Simulation summary

Crystal; Space group; Case; Functional; Remark; Enthalpy of formation [eV per atom]
TaCu; P4/mmm; -; DFT-PBEsol; -; 0.12
ordered Sc0.5Al0.5BN2; #1; P1 ordered phase, 56% dissimilar pairs; DFT-r2SCAN; doubtful: it includes the strain energy of another functional's geometry; -1.43
ordered NaTa0.5Nb0.5O3; #25; -; DFT-PBE; -; -2.59
MgNi4S6; #148; -; DFT-r2SCAN; -; -0.53
ordered Cu3P1.5As0.5; #166; -; PBE+D3(BJ); doubtful: it includes the strain energy of another functional's geometry; 0.16
Al3As2Sb; #156; -; DFT-PBEsol; -; -0.30
Ge3Zn5O8; Pm; -; MACE-MPA-0+D3(BJ) (machine-learned potential); -; -1.37
ordered SnS0.25Se0.5Te0.25; #6; -; rev-vdW-DF2; -; -0.44
AgGaSeTe; #99; -; DFT-PBEsol; -; 0.06
VCuCl2F; #10; -; DFT-PBEsol; not the ground state; -1.05
Cs2Cd3N2Se; #191; -; MS2; doubtful: it includes the strain energy of another functional's geometry; 0.22
GaSi3; Fm-3m; -; revPBE; doubtful: it includes the strain energy of another functional's geometry; 0.48
ZrSnS4; -; ultrathin sheet; DFT-PBE; -; -0.92
HgNSe3; #12; -; vdW-DF-cx; -; 0.34
AuReO4; #88; -; SevenNet-l3i5 (machine-learned potential); -; -0.98
ordered SbTe0.5Se0.5; #156; -; DFT (LDA); doubtful: it includes the strain energy of another functional's geometry; -0.13
ordered Ta0.4Nb0.6As; #12; -; MACE-MPA-0 (machine-learned potential); -; -0.29
PbAl2ZrO6; #155; -; DFT-PBEsol; doubtful: it includes the strain energy of another functional's geometry; -2.71
ordered Sn0.375Si0.125Ge0.5; #215; -; r2SCAN+SOC; -; 0.06
WMo3S4Te4; Pm; -; MS2; doubtful: it includes the strain energy of another functional's geometry; -0.54
CoNiIn; #156; -; vdW-DF; doubtful: it includes the strain energy of another functional's geometry; 0.28
ZrSi3O8; #71; -; MACE-MPA-0 (machine-learned potential); -; -2.79
NiGe; #198; -; DFT (LDA); -; -0.13
PtNi5Si3; #38; -; DFT (LDA); doubtful: it includes the strain energy of another functional's geometry; -0.61